formula, space group, case, measured, functional, remark, work function [eV]
TaTiCN(11-20) surface, "R3m, #160", d_slab = 7.7 Å, -, DFT-r2SCAN, -, 3.54
Zr2Ag(001) surface, "I4/mmm, #139", d_slab = 12.1 Å, -, DFT-PBEsol, -, 3.84
rutile vanadium dioxide(001) surface, -, d_slab = 5.6 Å, VO2 (P21/c): work function = 4.81 eV, DFT-PBEsol, -, 4.80
YLaGeI2, "R3m, #160", "two-dimensional crystal, 2-layer-thick film", -, DFT (LDA), doubtful, 4.97
GaInTe2(11-20) surface, "R-3m, #166", d_slab = 8.4 Å, -, SCAN, -, 4.72
MoNbS4, "Cm, #8", "two-dimensional crystal, 2-layer-thick film", -, r²SCAN+rVV10, -, 6.23
CuNiCo(110) surface, "Imm2, #44", d_slab = 10.1 Å, -, DFT-PBEsol, -, 5.11
ZrN (zirconium nitride), "P63/mmc, #194", "(10-10) slab, d_slab = 8.2 Å", ZrN (Fm-3m): work function = 3.9 eV, DFT-PBE, -, 3.22